formula & symmetry & method & computed electronic band gap [eV] \\
\hline
TiCaBr6 & R-3, rhombohedral & HLE17 & 1.46 \\